Computed values

formula	symmetry	case	method	remark	result
Al2N8Sc3Y3	R3m, No. 160	-1.5% uniaxial deformation along [1-100]	PET-OMAD-S (machine-learned potential)	-	energy relative to the unstrained cell 2.424 meV/atom; uniaxial stress, positive in tension -4.525 GPa
ClK2N2	C2/m, No. 12	+2.25% uniaxial deformation along [100], cell otherwise fixed	PET-OMAD-S (machine-learned potential)	-	energy relative to the unstrained cell 1.122 meV/atom; uniaxial stress, positive in tension 0.680 GPa
CdK2SiTe4	I-42m, No. 121	+3% biaxial (110) strain at constant perpendicular cell length	GGA-PBEsol	-	energy relative to the unstrained cell 8.513 meV/atom; mean in-plane stress, positive in tension 1.327 GPa
A15 PdV3	-	sheared by +2.25% between the [001] and [110] axes	MEAM (force field)	-	energy relative to the unstrained cell 1.454 meV/atom; shear stress 1.445 GPa
CMoNTa	P3m1, No. 156	(0001) biaxial strain, ε = -0.5%	SevenNet-0 (machine-learned potential)	-	energy relative to the unstrained cell 0.749 meV/atom; mean in-plane stress, positive in tension -2.248 GPa
ordered InP0.4As0.6	I-4m2, No. 119	+1.6% biaxial (110) strain at constant perpendicular cell length	r²SCAN	-	energy relative to the unstrained cell 5.684 meV/atom; mean in-plane stress, positive in tension 2.038 GPa
alpha-bismuth(III) oxide	P21/c, No. 14	-1% uniaxial deformation along [100]	SevenNet-l3i5 (machine-learned potential)	-	energy relative to the unstrained cell 0.285 meV/atom; uniaxial stress, positive in tension -0.533 GPa
3R-copper gallium oxide	-	sheared by +2.25% between the [1-100] and [0001] axes	GGA-PBEsol	-	energy relative to the unstrained cell 0.519 meV/atom; shear stress 0.659 GPa
Al5PtTi4	P4/m, No. 83	+1.2% uniaxial deformation along [001]	SevenNet-l3i5 (machine-learned potential)	doubtful: it relaxed to a cell whose proportions differ from the given one's by over 8%	energy relative to the unstrained cell 0.678 meV/atom; uniaxial stress, positive in tension 1.121 GPa
Ag2AuGa4Sr	I4/mmm, No. 139	+1.2% uniaxial deformation along [001]	PET-OMat-S (machine-learned potential)	doubtful: it relaxed to a cell whose proportions differ from the given one's by over 8%	energy relative to the unstrained cell 0.392 meV/atom; uniaxial stress, positive in tension 0.480 GPa
tetragonal germania	-	+1% uniaxial deformation along [100], cell otherwise fixed	rigid-ion Morse (force field)	-	energy relative to the unstrained cell 1.249 meV/atom; uniaxial stress, positive in tension 4.213 GPa
C16H24Cl2N2O4	P-1, No. 2	(001) biaxial strain, ε = -1%	r²SCAN+D3(BJ)	-	energy relative to the unstrained cell 0.181 meV/atom; mean in-plane stress, positive in tension -0.324 GPa
Ag3CoSc4	P4/mmm, No. 123	+1.2% uniaxial deformation along [001]	PET-OMat-S (machine-learned potential)	-	energy relative to the unstrained cell 0.441 meV/atom; uniaxial stress, positive in tension 0.593 GPa
orpiment (arsenic(III) sulfide)	P21/c, No. 14	(010) biaxial strain, ε = -1%	r²SCAN+D3(BJ)	-	energy relative to the unstrained cell 1.448 meV/atom; mean in-plane stress, positive in tension -0.912 GPa
Ag2As2AuK3	C2/m, No. 12	(001) biaxial strain, ε = +2.4%	PET-OMat-S (machine-learned potential)	-	energy relative to the unstrained cell 2.966 meV/atom; mean in-plane stress, positive in tension 0.635 GPa
Ti4N3SO	Cm	+1.6% biaxial strain in the (001) plane	PET-OMat-S (machine-learned potential)	-	energy relative to the unstrained cell 6.649 meV/atom; mean in-plane stress, positive in tension 5.325 GPa
Al8IrRh5	P2/m, No. 10	(001) biaxial strain, ε = -1.5%	PET-OMat-S (machine-learned potential)	-	energy relative to the unstrained cell 5.167 meV/atom; mean in-plane stress, positive in tension -3.772 GPa
iron carbide (Fe3C)	P6322, No. 182	(0001) biaxial strain, ε = -1.5%	GGA-PBEsol	-	energy relative to the unstrained cell 4.851 meV/atom; mean in-plane stress, positive in tension -5.587 GPa
MoSe6Te2W3	Pmm2, No. 25	sheared by +6.75% between the [010] and [001] axes	rev-vdW-DF2	-	energy relative to the unstrained cell 4.516 meV/atom; shear stress 0.630 GPa
Rb2S4SeTe	P1, No. 1	-2.4% uniaxial deformation along [001]	GGA-PBEsol	-	energy relative to the unstrained cell 0.821 meV/atom; uniaxial stress, positive in tension -0.367 GPa
KLaSn2O6	I-42m	+2% biaxial strain in the (001) plane, other dimensions held	r²SCAN	-	energy relative to the unstrained cell 10.85 meV/atom; mean in-plane stress, positive in tension 6.660 GPa
CIn2O	R-3m, No. 166	(0001) biaxial strain, ε = +0.8%	PET-MAD-S 1.6 (machine-learned potential)	-	energy relative to the unstrained cell 1.408 meV/atom; mean in-plane stress, positive in tension 1.938 GPa
NiCo4Ge2	R-3m	-1.5% biaxial strain in the (0001) plane	r²SCAN	doubtful	energy relative to the unstrained cell 7.103 meV/atom; mean in-plane stress, positive in tension -6.467 GPa
CdHg3S2Te2	R3m, No. 160	-1% uniaxial deformation along [1-100]	MS-PBEl	-	energy relative to the unstrained cell 0.330 meV/atom; uniaxial stress, positive in tension -0.355 GPa